DFT results

We ran HSE06 (relaxed in HSE06) on vacant O site in amorphous In–Ga oxide (In:Ga = 1:5) (mean of the values at the individual sites) (remark: a learned potential made the glass; not checked against measurements) and found that its Ea,min (single vacancy hop, q = +2) is 0.78 eV. We ran HSE06 hybrid DFT on interstitial H in amorphous In2O3 (in cells of 150 atoms) (mean of the values at the individual sites) (remark: a learned potential made the glass; not checked against measurements) and found that its smallest single-jump barrier for the proton to move to another O, charge +1 is 0.78 eV.